Al2Si [P-3m1] / r²SCAN / formation energy 0.21 eV/atom
Co2PdZn2 [I4/mmm] / r²SCAN / formation energy -0.22 eV/atom
NdTe3Ti [C2/m] / HSE06+D3 / formation energy -1.32 eV/atom
Ba2GaGe2K2 [Pmmn] / r²SCAN / formation energy -0.46 eV/atom
Y2AgCuO4 [P-6m2] / r²SCAN / formation energy -2.54 eV/atom
AlCr2TiN4 [P4/mmm] / r²SCAN / formation energy -1.24 eV/atom
O6Sc3Tm [C2] / r²SCAN / formation energy -3.88 eV/atom
CrCuS2 [P63mc] / HSE / formation energy -0.80 eV/atom
AuMnNbSiSn [Cm] / r²SCAN / formation energy -0.28 eV/atom
Mo3O5 [P-1] / r²SCAN+U / formation energy -1.91 eV/atom
Cr2OSe4Si [C2/m] / r²SCAN+rVV10 / formation energy -1.12 eV/atom
Cu2RuS3 [Pc] / r²SCAN+rVV10 / formation energy -0.40 eV/atom